Calculated properties

When C1 Cl1 La1 N2 (space group P2_1/m, No. 11) (-3.6% biaxial strain in the (001) plane) is calculated with vdW-DF (remark: doubtful), the harmonic average of the effective mass of holes over crystal directions is 1.820 mₑ. When GaAl4BP6 (space group P3m1) (on the lattice of GaAl4BAs6) is calculated with DFT-r2SCAN, the elastic stiffness c33 is 148.7 GPa, the elastic stiffness c44 is 46.12 GPa, the polycrystalline Poisson's ratio ν (Hill average) is 0.177, the isotropic aggregate VP is 6.985 km/s, the polycrystalline shear wave velocity is 4.376 km/s and the Debye temperature from elastic wave velocities is 516.9 K. We ran rVV10 on C20 Cl14 N4 (space group P-1, No. 2) (at 3 GPa) and found that its CBM effective mass is 1.61 mₑ. When VRh (space group Pmma) is calculated with PBEsol+DMFT, the largest long-lived d-shell local moment in the paramagnetic state is 0.522 Bohr magnetons, the largest instantaneous d-shell magnetic moment is 1.963 Bohr magnetons and the quasiparticle mass renormalization is 1.450. When K3SiH7 (space group P4/mbm) is calculated with DFT-PBEsol, the ΔEf is -0.21 eV per atom. We ran MACE-MPA-0 (machine-learned potential) on Cu5Ge (space group R32) and found that its arithmetic mean of the Voigt and Reuss shear moduli is 38.69 GPa, its Hill Young's modulus EH is 105.3 GPa, its elastic stiffness c11 is 175.4 GPa, its elastic stiffness c12 is 111.8 GPa, its elastic stiffness c13 is 86.83 GPa and its elastic stiffness c33 is 209.1 GPa. We ran PET-OMAD-S (machine-learned potential) on Ge1 Sb3 Zn4 (space group Pm-3m, No. 221) and found that its lowest zone-center optical phonon frequency (negative if imaginary) is -41.10 cm-1. We ran DFT-HSE06 on Cd6 S5 Te1 (space group R3, No. 146) (-0.5% uniaxial strain along [1-100]) and found that its lattice parameter a is 7.331 Å, its cell parameter along the c axis is 20.77 Å, its density is 4.941 g/cm3, its mean nearest-neighbour (NN) spacing is 2.572 Å, its shortest bond length from Cd to its first coordination sphere is 2.534 Å and its maximum distance from Cd to its first-shell neighbors is 2.788 Å.